compound; case; method; remark; result
wurtzite Al0.67Sc0.33N(0001) capacitor with short-circuited Pt(111) electrodes; 8 cation planes thick, ordered alloy with zigzag chains of the rarer cation, fcc Pt strained to fit the film, abrupt single-domain model, with 1/3 N removed and 1/3 O added for each outermost cation at its top interface, polarized toward the top interface, planes counted from the interface that the polarization points away from; r²SCAN+rVV10; not checked against measurements; "DOS at the Fermi level in cation layer 1 0.021 per eV per cation; DOS at the Fermi level in cation layer 2 0.0029 per eV per cation; DOS at the Fermi level in cation layer 3 0.00033 per eV per cation; DOS at the Fermi level in cation layer 4 7.1e-05 per eV per cation; DOS at the Fermi level in cation layer 5 8.5e-05 per eV per cation; DOS at the Fermi level in cation layer 6 0.00049 per eV per cation"
non-crystalline In–Ga–Zn oxide with [In]:[Ga]:[Zn] = 1:2:1; "O atom (bonded to 1 In, 1 Ga and 1 Zn; 3.58 Å from the defect) at interstitial H (charge -1; as a hydroxyl; nearest metals Zn at 2.4 Å, Ga at 2.5 Å, Zn at 2.6 Å, Ga at 2.7 Å and Zn at 2.7 Å)"; r2SCAN; "such values missed their lab check; a learned potential made the glass; it may ionize in a larger cell; metals trap two of the electrons, and in HSE06 such forms are almost never as stable as charge +1"; "¹⁷O quadrupolar coupling constant C_Q 5.96 MHz; quadrupolar asymmetry 0.56"
isolated Al2O3(001) slab of 6 cation layers built from the θ phase (C2/m); indexed on a 11.8 × 2.9 × 5.6 Å cell, 2×1 cell, with 1 × (O added as a peroxide) on each face per 34 Å² cell; r²SCAN+rVV10; "not checked against measurements; the k-mesh can miss a band edge"; "average ionization potential of the two surfaces 6.88 eV; E_ea averaged over the two sides 3.20 eV; calculated band gap (counting any surface states) 3.68 eV"
clean (100) surface of MgO; reaction Mg(OCH3)2* + 2 H* (on O) → Mg vacancy holding 2 H + Mg(OCH3)2(g) at a top Mg atom (originally bonded to 5 O), 1.41 nm² surface cell; RPBE//r²SCAN+rVV10; "not checked against measurements; a state may be metastable"; energy cost of releasing the etch product from the surface into the gas phase 2.47 eV
Si0.5Ge0.5(100)-(2×1) with the dangling bond of every dimer atom saturated by one H; "Ru atom (in O3Ru; bonded to 3 O, and to Ge of the surface) of reacted RuO4 (split into O3Ru (on Ge and Si) and O (on Si)), areal coverage of 0.82 per square nanometer"; HSE06 ΔSCF on r²SCAN+rVV10 geometries; "not checked against measurements; one random arrangement of the alloy; other products may be lower; less sure, as electrons probably drifted into a level that the hole pulls down; less sure for a transition metal in a compound"; Ru 3d5/2 core-level shift with respect to Ru bound to 4 O atoms in gaseous RuO4 -8.05 eV
Al-doped rutile TiO2 with 2 Al replacing Ti and 1 O vacancy per 8 formula units; pseudomorphic (101) film on SnO2, lowest-energy arrangement identified, space group P1, parent rutile axes, single-domain constant-strain response at 0 K; LDA; "the same calculation in r2SCAN+rVV10 missed its lab check; the cell is polar, so this may be a frozen ferroelectric's response; undoped rutile TiO2 comes out much too soft"; "mean static relative permittivity 64.4; out-of-plane static dielectric constant 75.6; ε_s along a 35.7; static dielectric constant along b 39.0; total (ionic + electronic) dielectric constant in the c direction 118"
bare Si(100), with buckled dimers (p(2×2)); "O atom (bonded to C, and to Si of the surface; O-C 1.31 Å, O-surface Si 1.83 Å) of intact adsorbed Mo(CO)6, coverage 0.85 per nm²"; PBEsol ΔSCF on r²SCAN+rVV10 geometries; "not checked against measurements; at best metastable, as a reacted form is lower; less sure, as electrons probably drifted into a level that the hole pulls down"; core-level O 1s binding-energy shift (relative to O bonded to C in gaseous hexacarbonylmolybdenum) -2.52 eV
the aqueous equilibrium [Sn(OH)6]²⁻ + Cl⁻ + H⁺ ⇌ [SnCl(OH)5]²⁻ + H2O; -; r²SCAN-D4/SMD//B3LYP-D4 with no outer waters and a literature proton hydration energy; not checked against measurements, and ωB97M-V/SMD's mean absolute error on binding constants is 8.1 log units; common logarithm of the reaction equilibrium constant at 25 °C 14.9